Computed values

Within r2SCAN, Al2CuFe2 (space group No. 139) is found to have a total magnetic moment per atom of 0.9 μB per atom.

Sc2Ba2Se5 (space group No. 46) was studied in r2SCAN, where its total magnetic moment per atom equals 0.0 μB per atom.

ScNiSe (space group No. 11) was studied in r2SCAN+rVV10 (remark: the magnetic order is undecided), where its total magnetic moment per atom equals 0.1 μB per atom.

PtNi4Co3 (space group No. 123) was studied in r2SCAN, where its total magnetic moment per atom equals 1.2 μB per atom.

Pd2Sr2O5 (space group No. 11) was studied in r2SCAN, where its total magnetic moment per atom equals 0.0 μB per atom.

CoPd11Si6 (space group Amm2) was studied in r2SCAN, where its total magnetic moment per atom equals 0.0 μB per atom.

Ba5C2F2 (space group No. 11) was studied in r2SCAN (remark: the magnetic order is undecided), where its total magnetic moment per atom equals 0.1 μB per atom.

perovskite MoCaO3 was studied in vdW-DF3-opt2, where its total magnetic moment per atom equals 0.0 μB per atom.

TlPd2TiO5 (space group P21/c) was studied in r2SCAN, where its total magnetic moment per atom equals 0.0 μB per atom.

Within r2SCAN+rVV10, NiAgPS4 (space group No. 2) is found to have a total magnetic moment per atom of 0.0 μB per atom.

Within r2SCAN+U, Fe8Ti3O16 (space group Cmc21) is found to have a total magnetic moment per atom of 0.7 μB per atom.

ordered Ba0.6Ca0.4O (space group No. 143) was studied in r2SCAN, where its total magnetic moment per atom equals 0.0 μB per atom.

Ni4CoY (space group No. 216) was studied in r2SCAN, where its total magnetic moment per atom equals 0.6 μB per atom.

Within r2SCAN, Ta2Zr3Nd (space group No. 129) (remark: 4f moments left out) is found to have a total magnetic moment per atom of 0.0 μB per atom.

GeMo2O6 (space group No. 58) was studied in r2SCAN+U, where its total magnetic moment per atom equals 0.0 μB per atom.

AgSiTe2 (space group No. 14) was studied in r2SCAN+rVV10, where its total magnetic moment per atom equals 0.0 μB per atom.

AlFeGe2 (space group No. 164) was studied in r2SCAN (remark: the magnetic order is undecided), where its total magnetic moment per atom equals 0.0 μB per atom.

Within r2SCAN+rVV10, Ga2AlSbTe6 (space group P21/c) is found to have a total magnetic moment per atom of 0.0 μB per atom.

Within r2SCAN, Ni3MnSi8 (space group No. 221) (remark: the magnetic order is undecided) is found to have a total magnetic moment per atom of 0.1 μB per atom.

Within r2SCAN+D4, paratellurite (tellurium dioxide) is found to have a total magnetic moment per atom of 0.0 μB per atom.

SnY2Se4 (space group No. 166) was studied in r2SCAN, where its total magnetic moment per atom equals 0.0 μB per atom.

CuCaO2 (space group No. 5) was studied in r2SCAN+U, where its total magnetic moment per atom equals 0.0 μB per atom.

Fe6CN3 (space group No. 1) was studied in r2SCAN, where its total magnetic moment per atom equals 0.0 μB per atom.

ScNaGeS4 (space group No. 62) was studied in r2SCAN+rVV10, where its total magnetic moment per atom equals 0.0 μB per atom.

molybdenum(III) oxide (space group No. 60) was studied in r2SCAN+U, where its total magnetic moment per atom equals 0.0 μB per atom.

Within r2SCAN+rVV10, ZrAu2AsP (space group P4/nmm) is found to have a total magnetic moment per atom of 0.0 μB per atom.

AlHfVO6 (space group P2/c) was studied in r2SCAN, where its total magnetic moment per atom equals 0.0 μB per atom.

Within r2SCAN+rVV10, LiZnIn3Bi4 (space group P-42m) is found to have a total magnetic moment per atom of 0.0 μB per atom.

Co2Mn3O8 (space group Pmn21) was studied in r2SCAN+U, where its total magnetic moment per atom equals 0.2 μB per atom.

Within r2SCAN, CuRuFeMnTi2 (space group No. 25) (remark: the magnetic order is undecided) is found to have a total magnetic moment per atom of 0.2 μB per atom.

Within r2SCAN, Ti2MnNiN4 (space group No. 156) is found to have a total magnetic moment per atom of 0.2 μB per atom.

Ga6Fe8Mn2Cd5S28 (space group No. 121) was studied in r2SCAN (remark: the magnetic order is undecided), where its total magnetic moment per atom equals 0.2 μB per atom.